DFT results

Task: estimate the PBE result for InKClBr in P4mm, no. 99 (under biaxial strain of -1% in the (100) plane).
Answer: cell volume per atom 29.3 Å³ per atom

Q: What does rev-vdW-DF2 give for ZrPtSe4 in P-3m1, no. 164?
A: The formation energy from the elements is -0.87 eV atom⁻¹.